First-principles data

Within r²SCAN, Sr3Ag4Zn4 (Immm) is found to have an absorption of a small sphere in water (400 to 700 nm) of 27 μm²/μm³ and an absorption of a small sphere in water (700 to 1350 nm) of 3.9 μm²/μm³.
Within r²SCAN, tetragonal AgCuSc (P4/nmm) is found to have an interband ε2 (3 eV) of 9.5 and an interband ε2 (5 eV) of 8.0.